formula & space group & theory & average distance from the In site to its 12 nearest neighbors [Å] \\
\hline
In2Cu & C2/c & r²SCAN & 3.132 \\